Simulation summary

An O atom (bonded to 4 Zn at 1.93 to 2.04 Å) in amorphous oxide of In and Zn in the atomic ratio 1:3 (defect-free quenched configuration #5) was studied in r2SCAN with semicore states (remark: such values missed their lab check; a learned potential made the glass), where its ¹⁷O QCC (C_Q) equals -1.80 MHz.
Within rev-vdW-DF2, solid Fe(C8H14NO)2 (C8H14NO has SMILES CC([O-])=CC(C)=NC(C)C) (molecular crystal, space group Iba2, 4 formula units per primitive cell) (remark: this method missed its lab check on differences between like compounds; melting and decomposition are ignored; this method overstates metal-organics' vapor pressures, on average over tenfold; this functional's sublimation energies depend on the pseudopotentials) is found to have a common logarithm of the equilibrium vapor pressure in Pa at 25 °C of -5.3, a common logarithm of the equilibrium vapor pressure in Pa at 125 °C of 0.6, a common logarithm of the equilibrium vapor pressure in Pa at 175 °C of 2.5, a common logarithm of the equilibrium vapor pressure in Pa at 225 °C of 4.0 and a sublimation temperature at 1 Torr vapor pressure of 438 K.